Computed values

At the r2SCAN+rVV10//rev-vdW-DF2 level, CH₂CCCHCHC* on Ir(211) (remark: the same calculation in rev-vdW-DF2 missed its lab check) shows a formation energy (reference species: CH₄(g), H₂(g)) of 5.74 eV.
According to r2SCAN+rVV10//rev-vdW-DF2, Ta((CH3)3CN)(N(CH3)2)3(NH2) adsorbed on N-terminated ε-TaN(10-11) (remark: the same calculation in rev-vdW-DF2 missed its lab check) has a reaction energy to form it from solid tantalum and gaseous CH₄, NH₃ and H₂ of 3.33 eV.